HI on Rh(111) precovered with C5HF6O2 (hfac) at 1.3 per nm², 1.57 nm² cell, hfac: hexafluoroacetylacetonate by RPBE//rev-vdW-DF2 (remark: the same calculation in rev-vdW-DF2 missed its lab check on clean surfaces) → binding energy to the surface (negative if bound) -0.24 eV
α-quartz SiO2(0001) with 9.7 geminal silanols per nm², etch step (*O)2Si(OH)2 + HF(g) + MeOH(g) → (*O)2SiF(OH) + CH3OH(g) + H2O(g) (HF replacing OH, with MeOH as the proton's relay), 1.44 nm² cell by transition-state theory on HSE06-D3(BJ)//r2SCAN+rVV10 (remark: r2SCAN+rVV10 missed its lab check on barriers; the products lie above the transition state) → common logarithm of the elementary-step rate constant in s⁻¹ at 25 °C, referenced to the adsorbed state -1.8, common logarithm of the elementary-step rate constant in s⁻¹ at 250 °C, referenced to the adsorbed state 4.3, common logarithm of the elementary-step rate constant in s⁻¹ at 600 °C, referenced to the adsorbed state 7.5
Ga-site-doped GaP (F-43m) with 7.7×10²⁰ Mg atoms per cm³ (3.12% of that sublattice), periodically doped with neutral impurities, r2SCAN cell parameters from before doping by r2SCAN (remark: not checked against measurements) → average relative change in lattice parameter for an unconstrained cell 0.176 %, fractional lattice constant change divided by dopant number density 2.29 Å3, computed lattice-strain contribution to the doping-induced band gap change 0.009 eV
the aqueous cleavage of the Si-B bond of SiH2(OH)-BH3⁻ (a cluster model of boron-doped silicon) by F⁻ with NH4⁺, 3 further explicit waters, etchant at 1 mol/L, its parts already together, direct path with no adduct by ωB97M-V/SMD//B3LYP-D4 (remark: this method missed its lab check; the change with temperature is unreliable) → activation free energy at 80 °C (largest rise from the reactants or any earlier minimum) 136.0 kJ mol⁻¹, log10 of the Eyring rate constant per bond (s⁻¹) at 80 °C and 1 M preassociated etchant -7.3
tetragonal titanium aluminide [P4/mmm, No. 123], L1₀ lattice, pulled along [110], remaining stresses relaxed by r2SCAN → lateral strain ε$_{lat}$ parallel to [001] at 1% axial extension -0.4 %, lateral strain ε$_{lat}$ parallel to [001] at 2.5% axial extension -1.0 %, lateral strain ε$_{lat}$ parallel to [001] at 5% axial extension -2.2 %
cubic tungsten [Pm$\bar{3}$n, No. 223], A15 structure, uniaxial tension along [100], all other stress components relaxed by r2SCAN (remark: past the first instability in r2SCAN) → minimum phonon frequency over q-points commensurate with a small supercell at a tensile strain of 15% (excluding acoustic modes at Γ, imaginary given as negative) -1.80 THz, minimum phonon frequency over q-points commensurate with a small supercell at a tensile strain of 22.5% (excluding acoustic modes at Γ, imaginary given as negative) -3.32 THz
amorphous HfO2 with 6.7 OH per nm², band of the antisymmetric Hf-O stretch of OH bonded to two Hf (one mode per cell) at the reacting site after the step O-H* + HfCl4 → O-HfCl3* + HCl, 1.2 nm² cell by PBEsol (remark: not checked against measurements; one small patch, and a learned potential made the glass; the product may have lower forms) → IR intensity per cell with the field normal to the surface 22 km/mol
reaction AlH(Cp)* → Al(Cp)* + H* on Al/Cu-terminated η2-CuAl(001) (axes b < c < a) by r2SCAN+rVV10//rev-vdW-DF2 (remark: the same calculation in rev-vdW-DF2 missed its lab check; the top lies below the separated reactants or products) → activation energy (E$_a$) relative to the adsorbed reactant state 0.43 eV